Simulation summary

RuCoIrPtSi8 [#25] (under biaxial strain of -1.2% in the (001) plane) was studied in DFT-PBEsol, where its cell parameter a equals 3.808 angstrom, its unit-cell parameter b equals 5.860 angstrom, its unit-cell edge length c equals 7.790 angstrom, its density ρ equals 7.374 g/cm^3, its avg. NN distance r_NN equals 2.356 angstrom and its minimum distance from Pt to its nearest neighbors equals 2.478 angstrom. GeSi3O8 [Cmmm] (-2.25% uniaxial strain along [010]) was studied in DFT-PBE, where its effective mass of electrons equals 0.41 m_e. Within HSE06@PBE, a free-standing 2D crystal of SbI3 (antimony(III) iodide) (ε_biax = +1.6% in plane) is found to have a calculated band gap of 2.82 eV. K3NaCu4Mo4N8 [#119] (external pressure of 3 GPa) was studied in DFT-PBE, where its cell parameter a equals 7.241 angstrom, its unit-cell edge length c equals 12.05 angstrom, its density ρ equals 4.679 g/cm^3, its avg. NN distance r_NN equals 2.144 angstrom, its minimum distance from N to its nearest neighbors equals 1.964 angstrom and its longest N bond length in the first coordination shell equals 2.130 angstrom.